First-principles data

| Formula | Symmetry | System | Functional | Remark | Energy of substitution [eV] |
|---|---|---|---|---|---|
| CoTiSr4O8 | Cmmm, orthorhombic | S_O (next to 1 Co), 1 of 16 replaced | r2SCAN+rVV10 | doubtful: it includes the strain energy of another functional's geometry | 2.44 |
| Pt2WMg | P4/mmm, tetragonal | Cd_Mg, 1 of 8 replaced | r²SCAN | - | 0.76 |